First-principles data

With LAK on r2SCAN geometries, we obtain for an O atom (bonded to 1 In, 1 Ga and 1 Zn; 2.54 Å from the defect) at an O vacancy (charge +2; the missing O was bonded to 2 In and 1 Ga; nearest metals In at 2.2 Å, Ga at 2.3 Å, In at 2.4 Å, In at 3.3 Å and Ga at 3.6 Å) in a-InGaZnO4 at a low density of 5.53 g/cm³ (remark: such values missed their lab check; a learned potential made the glass) a quadrupole coupling C_Q of ¹⁷O of 3.62 MHz.
Calculations on gaseous [ScEt3]2 with PBE0-D3(BJ) yield a dipole moment of 0.32 D, a HOMO energy of -5.95 eV, a computed HOMO-LUMO gap of 5.27 eV, a zero-point energy of 996.2 kJ/mol, a standard entropy at 298 K of 730 J/(mol K) and a harmonic wavenumber of the strongest infrared band of 3053 cm-1.
Calculations on an O atom (bonded to 2 Si at 1.61 to 1.62 Å with an angle of 137°; 5.6 Å into the amorphous SiO2 from the interface at the C face (000-1) of 4H-SiC) in a stack of SiO2/4H-SiC (polar faces, model 2) with r2SCAN ΔSCF on HSE06 geometries (remark: atoms' shifts narrowly missed their lab check; one small model of the interface) yield a core-level O 1s binding-energy shift (relative to the mean line inside the amorphous SiO2) of -0.05 eV.
With one-shot HSE06 on r2SCAN+rVV10 orbitals and geometries, we obtain for an unsupported (001) nanosheet comprising 2 cationic layers of orthorhombic Pbcn-ZrO2 (bare slab, Miller indices for a 5.0 × 5.6 × 5.2 Å cell) (remark: not checked against measurements; the Pbcn crystal isn't quite a minimum; the film left that phase as it relaxed, and what it became depends on the search; the k-mesh can miss a band edge) an ionisation energy (mean of both faces) of 7.90 eV, an electron affinity (mean of both faces) of 2.18 eV and a computed band gap (counting any surface states) of 5.72 eV.
Calculations on one Cl2 molecule in vitreous SiO2 (at one supercell's bottleneck, ringed by 8 Si and 8 O atoms and centred 2.08 Å from the nearest atom of the empty host, with a closest Cl–O contact of 2.78 Å) with r2SCAN on r2SCAN+rVV10 geometries (remark: not checked against measurements; a learned potential made the glass) yield a barrier to permeation (highest point of the easiest path through the glass, relative to the free gas) of 1.68 eV and a barrier to diffusion (highest point of the easiest path through the glass, relative to the lowest site) of 1.69 eV.
Calculations on a Ga atom (bonded to 4 O at 1.83 to 1.85 Å; 5.9 Å into the amorphous InGaZnO4 from the interface) in a stack of amorphous HfO2 on amorphous InGaZnO4 with HSE06 ΔSCF (remark: atoms' shifts narrowly missed their lab check; one small model of the interface) yield a core-level Ga 2p binding-energy shift (relative to the mean line inside the amorphous InGaZnO4) of -0.16 eV.
Calculations on a defect pair of a C-on-Si substitution and H in an interstitial position (C_Si–H_i) in beta-silicon nitride (q = -3, point group C1) with PBEsol at r2SCAN's lattice (remark: further local modes may be missing) yield a bond length C-H (at the defect) of 1.088 Å.
With PBEsol on rescaled r2SCAN geometries, we obtain for a free-standing 0.55 nm diameter [001] nanowire of TiSi2 (Cmcm) (6 atoms per repeat, as Ti2Si4, 300 K, current along the wire) (remark: not checked against measurements) a ballistic conductance (Fermi level shifted by -0.2 eV) of 2.55 G₀, a ballistic conductance (Fermi level shifted by -0.1 eV) of 2.90 G₀, a ballistic conductance (Fermi level shifted by +0.1 eV) of 2.01 G₀ and a ballistic conductance (Fermi level shifted by +0.2 eV) of 1.97 G₀.
With optB88-vdW//rev-vdW-DF2, we obtain for *SiH3N(C(CH3)(NCH3))(CH3) → *SiH2N(C(CH3)(NCH3))(CH3) + *H over Ru(10-11) (remark: the same calculation in rev-vdW-DF2 missed its lab check; it probably has a faster way to split; no saddle, as the path falls straight to the products; a reactant or product has no intact minimum) an energy of the proposed path's top relative to the gas-phase reactant of -3.68 eV.
With r2SCAN with HSE06 band edges, we obtain for Mo in an interstitial position (Mo_i) in cubic yttria (Ia-3) (remark: a lower state may be missing; less sure for a partly filled d or f shell; a charge may not be stable; the host's gap may be too narrow) a transition level above valence band (+2/+1) of 3.15 eV and a transition level below conduction band (+2/+1) of 2.50 eV.
With r2SCAN on r2SCAN+rVV10 geometries, we obtain for polar orthorhombic Pca2₁ HfO2 with an O vacancy at the 180° domain wall on (010) (with the tetragonal pattern reversed and the polar layers in register, which is locally Pbca, at +1% biaxial strain across the polar axis, charge 0, defect at (0.25, 0.75, 0.25) of the non-polar parent's cell, 3-fold O site, one defect per 53 Å² of wall, wall moving with oxygen crossing the cation plane) (remark: not checked against measurements) a barrier for the wall to step through the defect (easier direction) of 0.817 eV, a barrier for the wall to step through the defect (harder direction) of 0.863 eV, a highest overall climb for the wall to pass the defect (easier direction) of 0.933 eV, a highest overall climb for the wall to pass the defect (harder direction) of 0.944 eV and a barrier for the same area of wall without the defect of 0.898 eV.
Calculations on decomposition of surface-bound Mo(cyclo-CCHCHCHCH) to adsorbed Mo and adsorbed cyclo-CCHCHCHCH on molybdenum (111) with harmonic transition-state theory on RPBE//rev-vdW-DF2 (remark: the saddle has no imaginary mode on a rigid slab) yield a log10 of the forward rate constant in s⁻¹ (200 °C) of 4.6, a log10 of the forward rate constant in s⁻¹ (300 °C) of 6.0, a log10 of the forward rate constant in s⁻¹ (400 °C) of 7.0 and a log10 of the backward rate constant in s⁻¹ (300 °C, per site at unit coverages) of 7.3.
With HSE06 on r2SCAN geometries, we obtain for an O atom (bonded to 2 In and 2 Ga; 3.37 Å from the defect) at interstitial H (charge -1; as a hydroxyl; nearest metals Ga at 2.5 Å, In at 2.7 Å, Ga at 2.8 Å, In at 3.1 Å and Ga at 3.3 Å) in amorphous In-Ga oxide (In:Ga = 1:1) (remark: such values missed their lab check; a learned potential made the glass; it may ionize in a larger cell; metals trap two of the electrons, and in HSE06 such forms are almost never as stable as charge +1; includes a lasting rearrangement of the glass; the sign means little, as η is near 1) a quadrupole coupling C_Q of ¹⁷O of 3.26 MHz.
With CCSD(T)//ωB97X-D3(BJ), we obtain for the gas-phase dissociative electron attachment e⁻ + GeBr2I2 → GeBrI2 + Br⁻ (remark: not checked against measurements) a thermochemical threshold energy at 0 K of -0.29 eV.
With binary-encounter-Bethe (BEB) theory on Hartree-Fock orbitals with an ωB97M-V threshold, we obtain for gaseous BH2(NHMe) (name: (methylamino)borane) (remark: not checked against measurements) a total electron-impact ionization cross section at 12 eV of 0.195 Å², a total electron-impact ionization cross section at 15 eV of 0.798 Å², a total electron-impact ionization cross section at 20 eV of 2.39 Å², a total electron-impact ionization cross section at 30 eV of 4.94 Å², a total electron-impact ionization cross section at 50 eV of 7.07 Å² and a total electron-impact ionization cross section at 70 eV of 7.54 Å².
Calculations on a pair of boron and hydrogen interstitials in copper (Fm-3m) (supercell: 108 sites, separation: 2.73 Å, shared host neighbors: 2, Cu neighbors: 6 for B, 6 for H) with PBEsol on rescaled r2SCAN geometries (remark: not checked against measurements; the lone B has another site of nearly the same energy) yield a binding energy (positive if they attract) of -0.052 eV.
With HSE06 on r2SCAN geometries, we obtain for a Zn atom (neighbours O at 1.91, 1.95, 2.05 and 2.09 Å; nearest metal Ga at 2.85 Å; 5.24 Å from the defect) at an O vacancy holding one H (charge 0; as H on metal; the missing O was bonded to 2 Ga and 1 Zn; nearest metals Ga at 1.7 Å, Ga at 2.1 Å, Zn at 2.2 Å, Ga at 3.1 Å and Ga at 3.3 Å) in amorphous Ga-Zn oxide (Ga:Zn = 2:1) (remark: a learned potential made the glass; it may ionize in a larger cell; this form is never the stable one in HSE06) a net s spin on the atom (in its PAW sphere) of 0.004 electrons, a net p spin on the atom (in its PAW sphere) of 0.003 electrons and a net d spin on the atom (in its PAW sphere) of 0.002 electrons.
With ωB97X-D3(BJ), we obtain for gaseous RuCp(CO)2⁻ (singlet, anion of: dicarbonyl(cyclopentadienyl)ruthenium) a zero-point energy of 2.736 eV.
With rev-vdW-DF2, we obtain for the reaction Ru(chd)* → Ru(cyclo[CH2CHCHCHCHCH])* + H* on Ru/Si-terminated CsCl-type RuSi(110) (chd: 1,3-cyclohexadiene) (remark: this method puts whole depositions too far uphill) a reaction energy (each species adsorbed separately) of 0.09 eV.
Calculations on the second intermediate in the aqueous cleavage of the B-O bond of B(OH)2-OSi(OH)3 (a cluster model of borosilicate glass) by acid hydrolysis with H3O⁺ (3 further explicit waters, etchant at 1 mol/L, associative path; at this point: adduct) with B3LYP-D4/C-PCM yield a B-O distance (bond to the leaving group) of 1.550 Å.
Calculations on CH3CHC_ad on N-term. ε-TaN(10-11) with rev-vdW-DF2 yield a net Bader charge on the adsorbate of -1.07 e, a work function change on adsorption (one adsorbate per 1.12 nm²) of -0.10 eV and a highest harmonic wavenumber of the adsorbate of 3006 cm-1.
Calculations on the gas-phase reaction Ga(OtBu)3 + H2S → Ga(OtBu)2(SH) + tBuOH with transition-state theory on r2SCAN-D4//PBE0-D3(BJ) (remark: not checked against measurements; the saddle lies below the separated products; the reactants first form a complex; the barrier from the reactants' complex may be much higher) yield a log10 of the rate per molecule in s⁻¹ under 100 Pa of the co-reactant (200 °C) of 5.8, a log10 of the rate per molecule in s⁻¹ under 100 Pa of the co-reactant (300 °C) of 5.1 and a log10 of the rate per molecule in s⁻¹ under 100 Pa of the co-reactant (400 °C) of 4.7.
Calculations on MoCl2⁻ formation by gas-phase elimination of atomic S from MoSCl2⁻ with ωB97M-V//ωB97X-D3(BJ) (remark: not checked against measurements) yield a dissociation energy at 0 K of 4.63 eV.
With DFT-r2SCAN, we obtain for an In atom (neighbours O at 2.10, 2.12, 2.22, 2.25 and 2.64 Å; H at 1.79 Å; nearest metal Ga at 3.25 Å; 1.79 Å from the defect) at interstitial H (charge -1; as H on metal; nearest metals In at 1.8 Å, Ga at 1.8 Å, Zn at 2.8 Å, Ga at 3.0 Å and In at 3.1 Å) in amorphous In-Ga-Zn oxide (In:Ga:Zn = 2:3:1) (remark: not checked against measurements; a learned potential made the glass; usually not the lowest form at this charge; without the cell's charged background, about 0.2 eV higher per unit of positive charge; with the core hole its sign may differ) an initial-state In 1s binding-energy shift (relative to its element's mean in the defect-free film) of 0.11 eV and an initial-state In 1s binding-energy shift (relative to the same atom without the defect) of -0.35 eV.
With r2SCAN + a Boltzmann size-effect model, we obtain for rhodium silicide (Pnma) (J ∥ [100] on (011), single crystal, Fuchs-Sondheimer-type diffuse surfaces with p = 0) (remark: not checked against measurements; its bulk resistivity comes from a calculation that missed its lab check) a thin-film resistivity at 295 K (5 nm thick) of 441 μΩ cm, a thin-film resistivity at 295 K (10 nm thick) of 342 μΩ cm and a thin-film resistivity at 295 K (20 nm thick) of 291 μΩ cm.
With rev-vdW-DF2, we obtain for pentane-2,4-dionate on the Rh(211) surface (1.07 nm² cell, acac: acetylacetonate) (remark: not checked against measurements) a mean formation energy per adsorbate (0.9 per nm², against CH4(g), H2O(g) and H2(g)) of 3.60 eV, a mean formation energy per adsorbate (1.9 per nm², against CH4(g), H2O(g) and H2(g)) of 3.68 eV, a mean formation energy per adsorbate (2.8 per nm², against CH4(g), H2O(g) and H2(g)) of 3.88 eV, a mean formation energy per adsorbate (3.7 per nm², against CH4(g), H2O(g) and H2(g)) of 4.49 eV and a mean formation energy per adsorbate (4.7 per nm², against CH4(g), H2O(g) and H2(g)) of 4.84 eV.
Calculations on a substitutional Ir atom (Ir_Si) in diamond cubic silicon (Fd-3m) (charge 0, spin 1/2, about C3v symmetry, nucleus: Ir with 4 Si at 2.31 to 2.34 Å, part of the defect and with the most spin) with DD-PBE0 on HSE06 geometries (remark: transition-metal guests' couplings missed their lab check; the orbital term is left out, and may be large; the isotropic part lacks core polarization) yield an axial ¹⁹³Ir hyperfine coupling b (A∥ = a + 2b) of 23.5 MHz.
Calculations on the bcc W(110)/Si/bcc W(110) junction with 3.5 Si atoms per nm² (written bottom/top, parallel close-packed rows) with PBEsol+SOC + Landauer transport (remark: the same calculation in r2SCAN missed its lab check on sharp joins of pure metals; an idealized interface) yield a specific resistance of 1.07 fΩ m², a mean electron reflection probability of 44.4 % and a Landauer conductance per area of 0.4153 ×10¹⁵ S/m².
Calculations on polar orthorhombic (Pca21) ZrO2 with Ga on 12.5% of the cation sites and Ta on 12.5% of the cation sites (mechanically free, single Zr24Ga4Ta4O64 SQS, monodomain, long axis as 1, polarization as 3, sign of P taken from the fluorite reference) with DFT-PBEsol (remark: not checked against measurements; linear only in small strains) yield an elastic constant C44 of 65 GPa, an elastic constant C55 of 57 GPa and an elastic constant C66 of 91 GPa.
With r2SCAN+rVV10//rev-vdW-DF2, we obtain for solid C12H32N4Si (SMILES CC(C)N[Si](NC(C)C)(NC(C)C)NC(C)C) (molecular crystal, space group C2, 1 formula unit per primitive cell) (remark: the same calculation in rev-vdW-DF2 missed its lab check on differences between like compounds; melting and decomposition are ignored) a log10 of the vapor pressure in Pa (25 °C) of -4.8, a log10 of the vapor pressure in Pa (75 °C) of -1.5, a log10 of the vapor pressure in Pa (125 °C) of 1.0, a log10 of the vapor pressure in Pa (175 °C) of 3.0 and a sublimation temperature at a vapor pressure of 1 Torr of 425 K.
With r2SCAN+rVV10, we obtain for AlEt3 adsorbed on a free monolayer of WSe2 (coverage 0.66 per nm², intact) a shortest bond from adsorbate Al to surface Se of 3.10 Å.
Calculations on Ga on Al's site in alpha-Al2O3 (R-3c) (net spin 1 μB at charge -1 and 0 μB at charge -2) with HISS (remark: one charge is never the lowest (negative U); such barriers missed their lab check, and real ones can be far lower) yield a classical capture barrier from the configuration-coordinate curves (electron capture at charge -1) of 0.01 eV and a Marcus capture barrier (electron capture at charge -1) of 0.01 eV.